crystal  system  functional  remark  electric quadrupole coupling constant C_Q of the O-17 nucleus [MHz]
amorphous InGaZnO4 (cooled at 3 K/ps)  O atom (bonded to 2 In and 1 Zn; 2.73 Å from the defect) at an O vacancy holding one H (charge -1; as H on metal; the missing O was bonded to 2 In and 1 Ga; nearest metals Ga at 1.5 Å, In at 1.8 Å, In at 2.3 Å, Zn at 3.1 Å and Zn at 3.2 Å)  HSE06 on r²SCAN geometries  such values missed their lab check; a learned potential made the glass; it may ionize in a larger cell; metals trap two of the electrons, and in HSE06 such forms are almost never as stable as charge +1  5.41